First-principles data

TiAlCu3 (R3m) by r2SCAN (remark: doubtful: it includes the strain energy of another functional's geometry) => excess enthalpy over a mechanical mixture of I4/m TiCu4 and I4/m TiAl4 -37.79 meV/atom